First-principles data

Within r2SCAN+rVV10, a free-standing (010) film of 6 cation layers cut from polar orthorhombic (Pca21) Hf0.5Zr0.5O2 (polar axis c, Hf and Zr in alternate planes, with 1 × (O added as a peroxide) on each face per 27 Å² cell) (remark: not checked against measurements) is found to have an avg. cation Bader charge, cation layer no. 1 from higher-vacuum-level surface of 2.62 e, an avg. cation Bader charge, cation layer no. 2 from higher-vacuum-level surface of 2.66 e, an avg. cation Bader charge, cation layer no. 3 from higher-vacuum-level surface of 2.67 e, an avg. cation Bader charge, cation layer no. 4 from higher-vacuum-level surface of 2.67 e, an avg. cation Bader charge, cation layer no. 5 from higher-vacuum-level surface of 2.67 e and an avg. cation Bader charge, cation layer no. 6 from higher-vacuum-level surface of 2.62 e.

Within r2SCAN+rVV10, an m-HfO₂ (110) slab in vacuum (P21/c, 8 cation layers) (with 1 H2O taken up on each face per 38 Å² cell) (remark: not checked against measurements) is found to have a mean QTAIM charge of the cations in cation plane 1 from the surface (top and bottom averaged) of 2.61 e, a mean QTAIM charge of the cations in cation plane 2 from the surface (top and bottom averaged) of 2.65 e, a mean QTAIM charge of the cations in cation plane 3 from the surface (top and bottom averaged) of 2.65 e and a mean QTAIM charge of the cations in cation plane 4 from the surface (top and bottom averaged) of 2.65 e.

Within r2SCAN+rVV10, a free-standing (010) film of 6 cation layers cut from antipolar orthorhombic (Pbca) ZrO2 (indexed on a 10.1 × 5.3 × 5.1 Å cell, at -3% biaxial strain, bare) (remark: not checked against measurements) is found to have a mean QTAIM charge of the cations in cation plane 1 from the surface (top and bottom averaged) of 2.59 e, a mean QTAIM charge of the cations in cation plane 2 from the surface (top and bottom averaged) of 2.66 e and a mean QTAIM charge of the cations in cation plane 3 from the surface (top and bottom averaged) of 2.66 e.